Calculated properties

At the HSE06 on r2SCAN geometries level, an O atom (bonded to 3 In; 3.67 Å from the defect) at interstitial H (charge +1; as a hydroxyl; nearest metals In at 2.3 Å, Ga at 2.4 Å, In at 2.5 Å, Ga at 2.6 Å and Ga at 2.9 Å) in non-crystalline InGaZnO4 (remark: such values missed their lab check; a learned potential made the glass) shows a ¹⁷O quadrupolar coupling constant C_Q of 5.20 MHz.